Simulation summary

## perovskite BaTiO3 with 1 Pb for Ba in 8 formula units, stress-free
DFT (PBEsol) results
remark: not checked against measurements
energy with respect to 0.875 BaTiO₃ + 0.125 PbTiO₃ in their perovskite phases: 7.1 meV per formula unit